HSE06 gives copper silver vanadium telluride (Cu2AgVTe4) (P-42m) (remark: doubtful: it includes the strain energy of another functional's geometry) an energy of mixing from Cu3VTe4 and Ag3VTe4 in the P-43m structure of -3.270 meV/atom.